Calculated properties

* amorphous In-Ga-Zn oxide (In:Ga:Zn = 1:1:2), O atom (bonded to 2 In and 1 Ga; 2.83 Å from the defect) at interstitial H (charge -1; as H on metal; nearest metals Ga at 1.6 Å, Zn at 2.1 Å, Ga at 2.6 Å, Zn at 2.7 Å and Ga at 3.1 Å): LAK on r²SCAN geometries (remark: such values missed their lab check; a learned potential made the glass; usually not the lowest form at this charge) quadrupole coupling C_Q of ¹⁷O 4.81 MHz